Within r²SCAN, HgCuPO4 [C2/m, no. 12] is found to have an average electron effective mass of 5.00 m_0.
Within r2SCAN+rVV10, alpha-Bi2Mg3 [P-3m1, no. 164] is found to have an average electron effective mass of 0.18 m_0.
potassium terbium magnesium bromide (KTbMgBr6) [P-31c, no. 163] was studied in r2SCAN+rVV10, where its average electron effective mass equals 2.30 m_0.
Within r2SCAN+U, MoLiSb2O8 [Cmmm, no. 65] is found to have an average electron effective mass of 0.65 m_0.
Within r²SCAN, AgHgS2O8 [C2/m, no. 12] is found to have an average electron effective mass of 6.30 m_0.
Within r²SCAN, potassium lithium rhodium fluoride (K3Li2RhF9) [P-3m1, no. 164] is found to have an average electron effective mass of 22.00 m_0.
PtTeCl2 [P21/m, no. 11] was studied in r2SCAN+rVV10, where its average electron effective mass equals 0.49 m_0.
C6H7N3O [C2/c] was studied in r2SCAN+rVV10, where its average electron effective mass equals 3.40 m_0.
cesium zirconium phosphide (Cs2ZrP2) [Ibam, no. 72] was studied in r2SCAN+rVV10, where its average electron effective mass equals 0.62 m_0.
Within r2SCAN+U+rVV10, SrMnCl5 [C2/c] is found to have an average electron effective mass of 23.00 m_0.
barium titanium antimonide (Ba4TiSb4) [P42/nmc, no. 137] was studied in r2SCAN+rVV10, where its average electron effective mass equals 1.00 m_0.
cesium mercury tungsten chloride (Cs2HgWCl6) [R-3m, no. 166] was studied in r2SCAN+U+rVV10, where its average electron effective mass equals 40.00 m_0.